DFT results

r2SCAN run on NaHfO(AsO4) (space group C2/c) finished: density of states effective mass for electrons = 0.51 m₀, conduction band effective density of states Nc at 300 K = 9e+18 cm⁻³, CB1–CB2 separation = 1.41 eV, hole effective mass = 0.90 m₀, density-of-states mass md* for holes = 8.5 m₀, Nv at 300 K = 6.2e+20 cm⁻³